{"compound": "AlU", "space_group": "Pmma, #51", "method": "DFT-r2SCAN", "average Al 2p3/2 screening shift [eV]": 0.12}
{"compound": "Al3Mn", "space_group": "Pm-3m, #221", "system": "element: Al", "method": "DFT-r2SCAN", "average Al 2p3/2 screening shift [eV]": 0.14}